First-principles data

* Ga0.75Sc0.25N (wurtzite), La content 2.08% of cation sites, stress-free, Ga35Sc12LaN48 SQS supercell, one configuration: r2SCAN (remark: not checked against measurements) kt² 6.8 %
* w-GaN:Sc with Sc at 50% of cation sites, located in every other (0001) cation plane, relaxed lattice, Ga24Sc24N48 simulation cell: r2SCAN (remark: not checked against measurements) kt² 8.6 %
* wurtzite AlN co-doped with Zn (25% of cation sites) and Si (25% of cation sites), stress-free, Al24Zn12Si12N48 SQS supercell, one configuration: PBEsol (remark: the same calculation in r2SCAN+rVV10 missed its lab check) kt² 3.6 %
* AlN (wurtzite), Sc content 41.7% of cation sites, (0001)-oriented film at +3% biaxial strain, single Al28Sc20N48 special quasirandom structure: r2SCAN (remark: the same calculation in r2SCAN+rVV10 missed its lab check; functionals disagree widely) kt² 47.8 %